Experiment gives CdS (wurtzite, P63mc) a band gap of 2.53 eV (300 K). Within DFT-HSE06, B1 CdS is found to have a calculated widest gap near the Fermi level of 1.234 eV and a calculated gap between filled and empty levels of 1.234 eV.
Pb incorporated on the Ge sublattice in GeCu2O4 [C2/c] (substituted fraction x = 1/4) was studied in B3PW91, where its calculated widest gap near the Fermi level equals 2.027 eV, its calculated gap between filled and empty levels equals 2.027 eV, its net spin moment of the cell equals 0.000 μB and its largest spin moment on one atom equals 0.714 μB.
Within DFT (LDA), neutral antisite Ru on the Ga sublattice (next to 3 Ru and 6 Sc) in ScRuGa [P-62m] (vs. pure elements, 27 atoms/cell) (remark: doubtful: it includes the strain energy of another functional's geometry) is found to have a formation energy of 1.7 eV.
SnGe5Se3Te2S [Cm] was studied in PET-OMat-S (machine-learned potential), where its transverse speed of sound in a polycrystal equals 1.814 km/s and its elastic Debye temperature equals 202.6 K.
The (100) surface of Ta4Cr [I4/m] (3.6 Å film) was studied in DFT-HSE06, where its density of states within about 0.2 eV of the Fermi level equals 0.720 states/eV per atom, its spin polarisation near the Fermi level equals -9.98 % and its largest spin moment on one atom equals 4.141 μB.
Within r²SCAN+SOC, Sc incorporated on the Hf sublattice (site 2 of 2) in Hf2AsP [R3m] (substituted fraction x = 1/26) is found to have a density of states within about 0.4 eV of the Fermi level of 0.199 states/eV per atom.
InAl2B2As5 [R3m] was studied in HISS, where its calculated smallest direct gap equals 0.387 eV and its hole mass (harmonic mean over directions) equals 0.251 m_e.
Ag3CuAl3(110) [I4mm] (10.5 Å thick film) was studied in HISS (remark: doubtful: the k-mesh, or the interpolation on it, may be too coarse), where its work function equals 4.5 eV.
Experimentally, PtO2 (P-3m1) has a = 3.08, c = 4.19 Å (hexagonal) and a density of 10.2 g/cm³. alpha-PtO2 [P-3m1] was studied in r²SCAN+rVV10, where its lattice constant a equals 3.134 Å, its lattice constant c equals 4.013 Å, its density equals 11.04 g/cm³, its mean distance to the nearest neighbour equals 2.035 Å and its mean distance from Pt to its 6 nearest neighbours equals 2.035 Å.
CaY2Ru [P4/mmm] was studied in DFT-HSE06, where its calculated band gap equals 0.0 eV.
Sn incorporated on the Si sublattice in beta-MoSi2 (5.56% Sn-doped) was studied in DFT-r2SCAN, where its lattice constant a equals 4.627 Å, its lattice constant c equals 6.629 Å, its mean distance from the doped site to its 10 nearest neighbours equals 2.708 Å and its change in volume per atom equals 2.673 %.
Within mBEEF, Pd incorporated on the Ir sublattice in MgMoIr2 [P4/mmm] (substituted fraction x = 1/16) (remark: doubtful: it includes the strain energy of another functional's geometry) is found to have a substitution energy of -0.1 eV.
Fe incorporated on the Ru sublattice in RuCo2Ni [P-6m2] (substituted fraction x = 1/9) was studied in N12, where its density of states within about 0.4 eV of the Fermi level equals 1.394 states/eV per atom, its spin polarisation near the Fermi level equals -29.54 % and its largest spin moment on one atom equals 2.092 μB.
Zr substituting for Nb in HfTaNb [P3m1] (1 in 9) was studied in DFT-PBEsol, where its substitution energy equals 0.2 eV.
Ti2TaRu6Al3 [P-3m1] was studied in DFT (LDA), where its density of states within about 0.4 eV of the Fermi level equals 0.687 states/eV per atom.
Within DFT-HSE06, Fe2Co3 [R-3m] is found to have a calculated band gap of 0.0 eV.
The neutral H vacancy (1-fold site) in K2AlH5 [P4/mmm] (supercell size: 32 atoms) was studied in DFT-PBEsol, where its calculated widest gap near the Fermi level equals 1.813 eV and its calculated gap between filled and empty levels equals 0.320 eV.
Zn incorporated on the Si sublattice (9-fold site) in ScRh3Si7 [R-3c] (substituted fraction x = 1/28) was studied in DFT-r2SCAN, where its density of states within about 0.4 eV of the Fermi level equals 0.136 states/eV per atom.
Within DFT-PBEsol, Al5P4As [Cm] is found to have a hole mass (harmonic mean over directions) of 0.365 m_e, a shear modulus (Hill average) of 44.41 GPa, a Young's modulus (Hill average) of 113.2 GPa, a Poisson's ratio (Hill average) of 0.275 and a Vickers hardness (empirical estimate) of 6.706 GPa.
The neutral Sb vacancy in Ba7BiSb2O2 [I4/mmm] (supercell size: 24 atoms) was studied in r²SCAN+D3(BJ) (remark: doubtful), where its density of states within about 0.4 eV of the Fermi level equals 0.553 states/eV per atom.
Within DFT-r2SCAN, Ag8As(100) [I4/mmm] (17.3 Å thick film) is found to have a work function of 4.1 eV.
Within MS-PBEl, the (10-11) surface of FePt4 [R-3m] (9.4 Å film) is found to have a net magnetic moment of 0.8 μB/atom.
Within PBEsol+SOC, neutral antisite Zn on the Rh sublattice (next to 2 Ir, 8 Rh and 2 Zn) in IrRh6Zn [P4/mmm] (supercell size: 32 atoms) is found to have a density of states within about 0.4 eV of the Fermi level of 1.078 states/eV per atom.
Within HISS, CsPbAs(010) [R3m] (19.6 Å thick film) is found to have a calculated smallest direct gap of 1.016 eV.
Within DFT-r2SCAN, a neutral Se-on-Pt antisite in a sheet of HfSnPtSe6 (36-atom cell, from the pure elements) is found to have a formation energy of 1.9 eV.
Within DFT-HSE06, ScCo2ZnGe2 [P-3m1] (remark: doubtful: it includes the strain energy of another functional's geometry) is found to have a formation energy of -0.2 eV/atom.
Within DFT-r2SCAN, Ni2SnSb [Pbcm] is found to have a density of states within about 0.4 eV of the Fermi level of 0.471 states/eV per atom.
Within mTASK, Na2PdH4 [I4/mmm] is found to have a calculated smallest direct gap of 4.339 eV.
Within PET-OMat-S+D3(BJ) (machine-learned potential), HfTiSnSe3S3 [Cm] is found to have a shear modulus (Hill average) of 21.85 GPa, a Young's modulus (Hill average) of 55.07 GPa, a highest zone-centre vibration of the computed cell of 322.1 cm⁻¹ and a Poisson's ratio (Hill average) of 0.260.
Pb substituting for Mg (12-fold site) in Mg2Si [Pnma] (1 in 16) was studied in DFT-PBEsol, where its substitution energy equals 1.2 eV.
Within DFT-r2SCAN, C incorporated on the N sublattice (site 2 of 3) in Hf3Zr4N7 [R3] (substituted fraction x = 1/14) is found to have a lattice constant a of 8.552 Å, a lattice constant c of 7.916 Å, a mean distance from the doped site to its 6 nearest neighbours of 2.260 Å and a change in volume per atom of 0.590 %.
S substituting for As in rock-salt InAs [Fm-3m] (1 in 16) was studied in DFT-PBEsol, where its substitution energy equals -1.2 eV.